DFT results

When CsKMgSe₂ in P4̄m2, No. 115 is calculated with r2SCAN meta-GGA, the calculated electronic band gap is 2.03 eV.